tetragonal UMn2Ge2 [I4/mmm, No. 139] by r2SCAN meta-GGA -> Fermi-level density of states g(E_F) in the presence of SOC 0.64 per eV per atom
triclinic Ca4CrN4 [P-1, No. 2] by r²SCAN shifted to the HSE06 gap -> calculated optical absorption onset relative to E_g 0.25 eV, direct absorption edge (α = 10 μm⁻¹) 1.89 eV, direct absorption coefficient at 589 nm 26 per μm, limiting efficiency of a 0.5-micrometre-thick solar cell based on the direct absorption spectrum 23.8 %
orthorhombic Ba3In3Ga8 [Immm, No. 71] by r2SCAN meta-GGA -> width of the hyperbolic frequency range 0.00 eV, interband ε_2 averaged over 800–2500 nm 49
CaGa2Se4 [Cccm] by r²SCAN+SOC -> spin-splitting energy ΔE (VB) 0.00 meV, k-linear spin-splitting coefficient of the valence band 0.00 eV Å, conduction-band spin splitting Δ_c 0.00 meV, conduction-band spin-splitting coefficient α 0.00 eV Å
tetragonal C12H10CdN2O4 [I4122, No. 98] by HSE06 hybrid DFT -> calculated direct gap E_g^dir 4.10 eV, calculated fundamental gap including spin–orbit effects 4.01 eV
orthorhombic CuRhIrS4 [Imma, No. 74] by r2SCAN meta-GGA -> real part of the dielectric function at 633 nm 13, imaginary part of the dielectric constant at a wavelength of 633 nm 6.8
tetragonal Mg2Au2In [P4/mbm, No. 127] by r2SCAN meta-GGA -> shortest Mg–Au bond length 2.77 Å, shortest Au–In bond length 2.90 Å
monoclinic Mg8Pd2In [C2/m, No. 12] by r2SCAN meta-GGA -> EFG tensor eigenvalue V_zz for Pd -1.74 ×10²¹ V/m², palladium electric field gradient (EFG) asymmetry parameter 0.53, Pd quadrupolar coupling constant C_Q (absolute value) 27.7 MHz, highest NQR transition frequency for Pd 7.93 MHz, EFG tensor eigenvalue V_zz for In -6.91 ×10²¹ V/m², indium electric field gradient (EFG) asymmetry parameter 0.90